| formula | space group | case | theory | remark | result |
|---|---|---|---|---|---|
| AlIn<sub>3</sub>Br<sub>12</sub> | C2, monoclinic | (100) biaxial strain, ε = +1.6% | PET-MAD-S 1.6+D3(BJ) (machine-learned potential) | - | volume 30.9 Å³/atom |
| C<sub>14</sub>H<sub>24</sub>N<sub>2</sub>NiO<sub>15</sub>P<sub>4</sub> | C2/c, monoclinic | under 2 GPa pressure | rVV10 | - | largest spin moment on one atom 1.587 μB |
| Ag<sub>6</sub>AsPO<sub>8</sub> | R3, rhombohedral | (10-10) biaxial strain, ε = -1.5% | r²SCAN | - | energy relative to the unstrained cell 0.958 meV/atom; mean in-plane stress, positive in tension -0.578 GPa |
| ZrNi<sub>2</sub>Cu | I4/mmm, tetragonal | constrained to the ZrPd<sub>2</sub>Cu lattice | MS2 | - | magnetic moment 0.00 μB/atom |
| Pb2In2S3Po2 | P-3m1 | +0.8% biaxial strain in the (0001) plane | r2SCAN+rVV10 | - | volume 28.6 Å³/atom |
| AlPO<sub>2</sub>Se<sub>2</sub> | P1, triclinic | - | AM05 | - | electron effective mass 0.83 m_e |
| Mn<sub>2</sub>Co<sub>3</sub>Al | Cmmm, orthorhombic | - | PET-OMat-S (machine-learned potential) | - | volume 11.5 Å³/atom |
| AlB<sub>4</sub>Sb<sub>5</sub> | Imm2, orthorhombic | - | HSE | - | theoretical band gap 0.66 eV |
| In<sub>3</sub>Lu<sub>4</sub>Ga | P4/mmm, tetragonal | - | r²SCAN | - | volume 23.7 Å³/atom |
| Al2LaSi2 | P4/mmm | - | TASK | doubtful | density of states within about 0.2 eV of the Fermi level 0.411 states/eV per atom |
| C<sub>22</sub>H<sub>12</sub>S<sub>2</sub> | P2<sub>1</sub>, monoclinic | +3% [010]/[100] shear strain | r2SCAN+D3(BJ) | doubtful: the cells may differ in a second way, such as a distortion that only some of them made, so their differences needn't come from the stated change | theoretical band gap 1.54 eV |
| Hg5S3Se2 | Cm | +0.8% uniaxial strain along [010] | PBE0 | - | theoretical smallest direct gap 0.640 eV |